With r2SCAN+rVV10, we obtain for rhombohedral CaLa2N [R-3m] an average Bader charge of La of 0.88 e and an average Bader charge of N of -1.83 e.

Calculations on rhombohedral Y2Cu16Zn [R3m] with DFT (r2SCAN) yield an average Bader charge of Y of 1.77 e, an average Bader charge of Cu of -0.23 e and an average Bader charge of Zn of 0.17 e.